Computed values

| compound | system | theory | remark | ΔEB(O 1s, initial state) with respect to the pristine-film O average [eV] | initial-state oxygen 1s core-electron binding energy minus that of the same atom without the defect [eV] |
|---|---|---|---|---|---|
| amorphous InGaZnO4 (cooled at 3 K/ps) | O atom (bonded to 3 In and 1 Ga; 2.38 Å from the defect) at interstitial H (charge +1; as a hydroxyl; nearest metals Zn at 2.4 Å, In at 2.6 Å, In at 2.7 Å, In at 2.8 Å and In at 2.8 Å) | r²SCAN | not checked against measurements; a learned potential made the glass; without the cell's charged background, about 0.2 eV higher per unit of positive charge; with the core hole its sign may differ | 0.36 | -0.03 |